First-principles data

formula	case	functional	remark	result
amorphous Ga-Zn mixed oxide with a molar Ga-to-Zn ratio of 5:1	Ga atom (bonded to 4 O at 1.80 to 1.90 Å) (the lower in coupling of 2 such), defect-free, quenched sample 3	DFT-r2SCAN	such values missed their lab check; a learned potential made the glass	⁷¹Ga quadrupole coupling C_Q (eQV_zz/h) -15.5 MHz; electric field gradient asymmetry parameter 0.61
amorphous Ga2O3	Ga atom (bonded to 4 O; to 5 O without the defect; 2.23 Å from the defect) at an O vacancy (charge +2; the missing O was bonded to 3 Ga; nearest metals Ga at 2.1 Å, Ga at 2.1 Å, Ga at 2.2 Å, Ga at 3.1 Å and Ga at 3.1 Å)	DFT-r2SCAN	such values missed their lab check; a learned potential made the glass	⁷¹Ga quadrupole coupling C_Q (eQV_zz/h) 18.6 MHz; electric field gradient asymmetry parameter 0.75
amorphous In-Ga mixed oxide with a molar In-to-Ga ratio of 1:5	Ga atom (bonded to 5 O; 3.48 Å from the defect) at interstitial H (charge -1; as H on metal; nearest metals Ga at 1.6 Å, In at 2.1 Å, Ga at 3.0 Å, Ga at 3.0 Å and Ga at 3.3 Å)	HSE06 on r²SCAN geometries	such values missed their lab check; a learned potential made the glass; usually not the lowest form at this charge	⁷¹Ga quadrupole coupling C_Q (eQV_zz/h) -15.8 MHz
amorphous In-Ga mixed oxide with a molar In-to-Ga ratio of 1:2	Ga atom (bonded to 4 O; 2.43 Å from the defect) at interstitial H (charge -1; as a hydroxyl; nearest metals Ga at 2.4 Å, Ga at 2.5 Å, Ga at 2.7 Å, Ga at 2.8 Å and In at 3.2 Å)	HSE06 on r²SCAN geometries	such values missed their lab check; a learned potential made the glass; it may ionize in a larger cell; metals trap two of the electrons, and in HSE06 such forms are almost never as stable as charge +1	⁷¹Ga quadrupole coupling C_Q (eQV_zz/h) 20.2 MHz
amorphous Ga-Zn oxide (Ga:Zn = 2:1)	Ga atom (bonded to 4 O; 2.66 Å from the defect) at an O vacancy with one H 2.0 Å away (charge -1; as H on metal; the missing O was bonded to 2 Ga and 2 Zn; the metals nearest to the vacant site are Ga at 1.5 Å, Zn at 1.6 Å, Ga at 2.0 Å, Zn at 2.7 Å and Zn at 2.8 Å)	LAK on r²SCAN geometries	such values missed their lab check; a learned potential made the glass; metals trap two of the electrons; the sign means little, as η is near 1	⁷¹Ga quadrupole coupling C_Q (eQV_zz/h) -12.0 MHz